DFT results

Calculations on an isolated sheet of In6SSe2Te6 with GGA-PBE yield an electronic DOS in a window of about ±0.2 eV centered on the Fermi energy of 0.356 states/eV per atom. Calculations on monoclinic Si2GeN4 in P2_1/m (uniaxially strained by +1% along [100]) with GGA-PBE (remark: doubtful) yield an electron effective mass of 0.55 m₀.